Formula  Theory  Remark  Result
gaseous RuCl4  ωB97M-V//PBE0-D3(BJ)  a ground state's spin is unsure  energy of the quintet relative to the singlet 29.4 kJ/mol; energy of the triplet relative to the singlet 32.7 kJ/mol
gaseous Cr(PF3)4  ωB97M(2)//PBE0-D3(BJ)  -  energy of the quintet relative to the singlet 111.5 kJ/mol; energy of the triplet relative to the singlet 84.4 kJ/mol
gaseous [NiI2]2  PBE0-D3(BJ)  a ground state's spin is unsure  energy of the quintet relative to the singlet 6.2 kJ/mol
gaseous [Mo(OMe)4]2  r²SCAN-D4//PBE0-D3(BJ)  a ground state's spin is unsure  energy of the quintet relative to the singlet 2.8 kJ/mol